DFT results

With DFT-r2SCAN, we obtain for an O atom (bonded to 2 In and 2 Zn; 2.53 Å from the defect) at interstitial H (charge -1; as H on metal; nearest metals Zn at 1.7 Å, In at 1.9 Å, Zn at 2.5 Å, Ga at 2.9 Å and In at 3.2 Å) in amorphous In-Ga-Zn-O (In:Ga:Zn = 5:1:3) (remark: not checked against measurements; a learned potential made the glass; usually not the lowest form at this charge; without the cell's charged background, about 0.2 eV higher per unit of positive charge; with the core hole its sign may differ) an initial-state O 1s core-level binding energy shift relative to the O average in the defect-free film of -0.12 eV and a ΔEB(O 1s, initial state) with respect to the same site in the defect-free cell of -0.36 eV.
Calculations on the α-PbO2 form of TiO2 co-doped on the Ti sublattice with 2 Sc and 1 W per 16 formula units (stress-free, lowest-energy arrangement identified) with HSE06 on r2SCAN+rVV10 geometries (remark: the same calculation in r2SCAN+rVV10 missed its lab check; the rutile cell can't hold a distortion that may lower it; these methods wrongly put other TiO2 phases below rutile; the α-PbO2-type cell's phonons weren't tested) yield an energy relative to rutile of -19.5 meV per formula unit.
With BEEF-vdW on rescaled rev-vdW-DF2 geometries, we obtain for iridium replacing one titanium atom 4.2 Å below the silicon-terminated (021) face of C49-TiSi2 (setting with a < c < b) (remark: the same calculation in rev-vdW-DF2 missed its lab check on pure metals; the real surface would probably be partly covered by its own adatoms) a substitutional formation energy E_form (Ir supplied by solid iridium, Ti removed to solid titanium) of 2.12 eV and a ΔE_seg (this site minus the equivalent site at 4.5 Å depth) of -0.01 eV.
Calculations on an O atom (in C2CoNO3; bonded to C; one of 2 alike) of the adsorbed product of the step Co(CO)3(NO) → Co(CO)2(NO)* + CO on β-Si3N4(0001) (6.0 NH2/nm², 6.0 NH/nm²) (at a coverage of 0.67/nm²) with PBEsol ΔSCF on r2SCAN+rVV10 geometries (remark: not checked against measurements; the product may have lower forms; less sure, as electrons probably drifted into a level that the hole pulls down) yield an O 1s binding energy shift relative to O bonded to C in gas-phase Co(CO)3(NO) of -2.82 eV.
Calculations on the ligand transfer F* + Zn(CH3)2 → CH3* + ZnF(CH3), which hands CH3 to a top Zr atom (originally bonded to 6 F) on β-ZrF4(100) slab (A = 1.54 nm² per surface cell) with r2SCAN+rVV10 (remark: this method missed its lab check on barriers; the saddle covers only part of the step; the saddle may be that of another motion) yield an E(TS) − E(adsorbed state) of 0.07 eV, a transition-state energy relative to the separated reactants of -0.59 eV, a reverse barrier from the adsorbed products of 0.13 eV and a highest overall barrier between any state and a later state, with the desorption step counted of 1.96 eV.
With r2SCAN+rVV10 with HSE06 band edges, we obtain for a substitutional ruthenium impurity at the cadmium site (Ru_{Cd}) in CdTe (best-case growth conditions for incorporation, μ_Ru = 0 eV and μ_Cd = -0.41 eV with the elemental standard states as zero) (remark: not checked against measurements) a formation energy at the VBM for charge state +2 of 1.67 eV, a formation energy at the VBM for charge state +1 of 1.99 eV, a formation energy at the VBM for charge state 0 of 2.70 eV, a formation energy at the VBM for charge state -1 of 3.79 eV, a formation energy at the VBM for charge state -2 of 6.17 eV and a defect formation energy with EF halfway between the VBM and CBM of 2.70 eV.
Calculations on an isolated V adatom on Ir(111) with RPBE (remark: the same calculation in r2SCAN+rVV10 missed its lab check on metal adatoms) yield an energy change on adsorbing an isolated atom on the surface (negative if bound) of -5.011 eV.
With r2SCAN+rVV10//rev-vdW-DF2, we obtain for N(CH3)3 transfer from adsorbed AlH3(N(CH3)3) to the Pt(111) surface (leaving adsorbed AlH3) (remark: the same calculation in rev-vdW-DF2 missed its lab check; the path may rise further; it probably has a faster way to split; only an estimate, as no saddle converged; further bonds break past the saddle) an activation energy from the adsorbed reactant of 0.26 eV and an ETS relative to the gas-phase reactant of -0.36 eV.
Calculations on the reaction Co(tmeda)* → Co* + tmeda* on Si-terminated CoSi2(111) precovered with 2.7 Co per nm² (1.12 nm² cell, tmeda: tetramethylethylenediamine) with r2SCAN+rVV10//rev-vdW-DF2 (remark: the same calculation in rev-vdW-DF2 missed its lab check on clean surfaces' barriers; may include the slab's own magnetism; the barrier may be far too high, as the path may not begin at the reactant's lowest pose; the barrier may be far too high, as the top wasn't joined to the reactant; no saddle, as the path falls straight to the products) yield an E_max(proposed path) − E(adsorbed reactant) of 1.10 eV and a peak energy of the proposed pathway relative to the adsorbed products at infinite separation of 1.08 eV.
With PBEsol on rescaled r2SCAN geometries (VASP), we obtain for C on B's site at the coherent twin boundary on (111) in cubic BP [F-43m] (rotational twin, +1 charge state, energy zero at its bulk site on the lower-energy side of the polar interface) (remark: not checked against measurements; uncertain by about 0.005 eV from the potential step across the fault) a site energy at 1.0 Å from the fault center toward the anion face (hexagonal stacking) of 0.041 eV, a site energy at 1.6 Å from the fault center toward the cation face (cubic stacking) of 0.082 eV and a relative defect energy ΔE at a cubic (k) site 3.6 Å from the fault mid-plane towards the anion-polar face of 0.014 eV.
With HSE06 at r2SCAN's lattice, we obtain for a substitutional magnesium impurity at the silicon site (Mg_{Si}) in 4H-SiC (4H polytype, charge -1, nearly C3v symmetry, local vibrational mode: the 3rd highest of 4, mostly of atoms other than the defect's Mg, in a phonon gap) (remark: its lab check passed, but had no case like this) a harmonic vibrational frequency (96-site supercell, single k-point) of 709 1/cm.
Calculations on Hf0.5Zr0.5O2 in the tetragonal P42/nmc structure with Sc replacing 6.25% of the cations and H replacing 3.12% of the anions (σ = 0, single SQS configuration, Hf15Zr15Sc2O62H2) with DFT-r2SCAN (remark: not checked against measurements) yield a mean optical dielectric constant of 4.91.
Calculations on an In atom (neighbours O at 2.11, 2.12, 2.13, 2.24, 2.26 and 2.34 Å; nearest metal Zn at 2.94 Å; 2.69 Å from the defect) at interstitial H (charge +1; as a hydroxyl; nearest metals Zn at 2.5 Å, Zn at 2.5 Å, In at 2.7 Å, In at 2.7 Å and In at 2.8 Å) in amorphous ternary oxide containing indium and zinc in a mole ratio of 5 to 1 with LAK on r2SCAN geometries (remark: such values missed their lab check, which had only other elements; a learned potential made the glass) yield a C_Q(¹¹⁵In) of -153 MHz and a ηQ of 0.62.
With DFT-r2SCAN, we obtain for an O atom (bonded to 4 Zn; 2.98 Å from the defect) at two interstitial H from a split H2 (charge 0; as one H on metal and a hydroxyl; the metals nearest to either H are Zn at 1.6 Å, Zn at 1.7 Å, Zn at 2.5 Å, Zn at 2.5 Å and In at 2.7 Å) in amorphous In-Zn oxide (In:Zn = 1:3) (remark: such values missed their lab check; a learned potential made the glass; includes a lasting rearrangement of the glass) an electric quadrupole coupling constant C_Q of the O-17 nucleus of -2.11 MHz and a ηQ of 0.78.
With DFT-r2SCAN, we obtain for S substituting for Al at the coincidence interface of Al-terminated θ-CuAl2(001) with Ta-terminated WC-type TaN(0001) (substituting on the most open Al site, one solute atom per 1.08 nm², matched at 3:15 surface cells, rotated by 15°, TaN strained by 0.1% and -3.7%) (remark: not checked against measurements; an idealized interface, with no sites tried inside the TaN) a bulk-to-segregation-site energy difference for the solute, substitutional in bulk CuAl2 as reference (negative = exothermic segregation) of -0.51 eV.
Calculations on the recoil ejection of TiCl from the surface of initially bare TiN(100), then modified (N replaced by 3 Cl: 2.8 per nm²) (kick along the outward normal to the group TiCl as a whole with ligands that it shared with its neighbours, which has 1 Ti-N, 3 Ti-Cl and 1 Cl-Ti bonds to the surface and whose Ti lies 0.48 Å below the highest atom, 0.71 nm² cell at 0 K) with r2SCAN+rVV10 on r2SCAN geometries (remark: not checked against measurements) yield a frozen-geometry removal energy E_rem of neutral TiCl of 8.19 eV.